{"formula": "MoRuNi2", "sg": "Pmmm", "xc": "MACE-MPA-0 (machine-learned potential)", "elastic Debye temperature [K]": 445.9}
{"formula": "K2Na2OI2", "sg": "I4/mmm", "case": "+1.2% biaxial strain in the (001) plane", "xc": "PET-OMAD-S+D3(BJ) (machine-learned potential)", "volume [Å³ per atom]": 28.6}
{"formula": "1T-TaS2", "xc": "optB88-vdW", "density of states within about 0.2 eV of the Fermi level [states/eV per atom]": 0.533, "mean Fermi velocity [10⁵ m/s]": 4.979, "shear modulus (Hill average) [GPa]": 35.60, "Young's modulus (Hill average) [GPa]": 86.96, "elastic constant C11 [GPa]": 170.4, "elastic constant C12 [GPa]": 37.16}
{"formula": "SiGe", "sg": "Pmma", "xc": "PBE", "bulk modulus [GPa]": 75}
{"formula": "trigonal ordered Ga0.5Al0.5P", "sg": "P3m1", "xc": "PBE", "lowest optical phonon at the zone centre (negative if imaginary) [cm⁻¹]": 90.56, "mean electronic relative permittivity": 9.291}
{"formula": "tetragonal TiPd2Mg", "sg": "P4/mmm", "xc": "PBE", "volume [Å³ per atom]": 16.3}
{"formula": "trigonal Ti5SiC6", "sg": "P31m", "xc": "MACE-MPA-0 (machine-learned potential)", "shear modulus (Hill average) [GPa]": 82.76, "Young's modulus (Hill average) [GPa]": 214.4, "elastic constant C11 [GPa]": 283.8, "elastic constant C12 [GPa]": 191.5, "elastic constant C13 [GPa]": 83.26, "elastic constant C33 [GPa]": 300.3}
{"formula": "NiAl2", "sg": "P-3m1", "case": "+1.5% biaxial strain in the (0001) plane", "xc": "SevenNet-0 (machine-learned potential)", "volume [Å³ per atom]": 14.0}
{"formula": "NaCl-type ThN", "xc": "rVV10", "calculated band gap [eV]": 0.00}
{"formula": "IrNiSi4", "sg": "R-3m", "xc": "MACE-MPA-0 (machine-learned potential)", "volume [Å³ per atom]": 14.6}
{"formula": "ScRuP", "sg": "P-62m", "xc": "PBE", "remark": "doubtful", "density of states within about 0.2 eV of the Fermi level [states/eV per atom]": 0.320}
{"formula": "cubic CsKPdF6", "sg": "F-43m", "xc": "PBE", "electron effective mass [electron masses]": 3.06}